Simulation summary

Task: estimate the GGA-PBE result for Zr2CSn MAX phase.
Answer: calculated density 7.159 g/cm^3, mean NN distance 2.515 Å, lattice parameter a 3.380 Å, c lattice constant 14.68 Å and ⟨d⟩ from the Zr site to its 3 NNs 2.315 Å
In experiments on Zr2CSn (P63/mmc), the density is 7.16 g/cm³ and a = 3.358, c = 14.57 Å (211 MAX phase).

Task: estimate the GGA-PBEsol result for Te (C2/m).
Answer: calculated density 6.793 g/cm^3, mean NN distance 3.144 Å, lattice parameter a 4.415 Å, b lattice parameter 4.502 Å, c lattice constant 3.144 Å and conventional unit cell angle β 93.46 deg
In experiments on Te (hexagonal-rhombohedral, P3121), the density is 6.25 g/cm³.

Q: What does r2SCAN+D3(BJ) give for In4Se3S (P3m1)?
A: The calculated density is 5.251 g/cm^3, the mean NN distance is 2.614 Å, the lattice parameter a is 3.983 Å, the c lattice constant is 33.52 Å and the ⟨d⟩ from the In site to its 4 NNs is 2.657 Å.

Task: estimate the GGA-PBEsol result for Fe3IrPt3Ni5 (Pmmm, #47).
Answer: calculated density 13.93 g/cm^3, mean NN distance 2.518 Å, lattice parameter a 3.716 Å, b lattice parameter 3.722 Å, c lattice constant 10.67 Å and ⟨d⟩ from the Ir site to its 12 NNs 2.684 Å

Q: What does rVV10 give for TiSnSe4 (P3m1, #156) (P3m1-type order, 50% pairs of dissimilar atoms)?
A: The calculated density is 5.288 g/cm^3, the mean NN distance is 2.643 Å, the lattice parameter a is 7.601 Å and the c lattice constant is 12.11 Å.

Q: What does PBE+D3(BJ) give for ReMo3S8 (P-6m2)?
A: The calculated density is 5.905 g/cm^3, the mean NN distance is 2.399 Å, the lattice parameter a is 3.145 Å, the c lattice constant is 23.99 Å and the ⟨d⟩ from the Re site to its 6 NNs is 2.396 Å.

Task: estimate the PBE+D3(BJ) result for SnReS2Te2 (P-6m2, #187).
Answer: calculated density 7.568 g/cm^3, mean NN distance 2.666 Å, lattice parameter a 3.599 Å, c lattice constant 12.21 Å and ⟨d⟩ from the Sn site to its 6 NNs 2.641 Å

Q: What does GGA-PBEsol give for Y2Ga3Al3N8 (Pm, #6)?
A: The calculated density is 5.027 g/cm^3, the mean NN distance is 1.931 Å, the lattice parameter a is 5.575 Å, the b lattice parameter is 3.219 Å, the c lattice constant is 10.84 Å and the conventional unit cell angle β is 99.87 deg.

Q: What does GGA-PBE give for W2ReO9 (Cmmm)?
A: The calculated density is 6.326 g/cm^3, the mean NN distance is 1.905 Å, the lattice parameter a is 7.463 Å, the b lattice parameter is 12.85 Å, the c lattice constant is 3.820 Å and the ⟨d⟩ from the Re site to its 6 NNs is 1.900 Å.

Q: What does GGA-PBE give for CuNbWO6 (R3)?
A: The calculated density is 6.551 g/cm^3, the mean NN distance is 1.896 Å, the lattice parameter a is 5.247 Å, the c lattice constant is 13.91 Å and the ⟨d⟩ from the Cu site to its 6 NNs is 2.363 Å.

Q: What does GGA-PBEsol give for Ge3S2Se (I4/mmm)?
A: The calculated density is 5.038 g/cm^3, the mean NN distance is 2.653 Å, the lattice parameter a is 3.830 Å, the c lattice constant is 16.22 Å and the ⟨d⟩ from the Ge site to its 6 NNs is 2.707 Å.

Task: estimate the DFT-LDA result for CO2 (P42/mnm).
Answer: calculated density 2.992 g/cm^3, mean NN distance 1.454 Å, lattice parameter a 4.783 Å, c lattice constant 2.135 Å and ⟨d⟩ from the C site to its 6 NNs 1.681 Å
As measured, CO2 (solid, Pa-3) has a density of 1.56 g/cm³ (solid).